DFT results

ordered Mg0.6Zn0.4Se (I-4m2), [110] axis strained uniaxially by +1% by MACE-MPA-0 (machine-learned potential) -> volume 25.8 Å³/atom
cubic MgO2, biaxially strained by -3% in the (001) plane by optB88-vdW -> volume 9.2 Å³/atom
In2PSb (Cm) by evGW@r2SCAN -> theoretical band gap 0.52 eV
CdC2N2Se2 (C2/c) by PET-OMat-S (machine-learned potential) -> lowest optical phonon at the zone centre (negative if imaginary) -43.34 cm⁻¹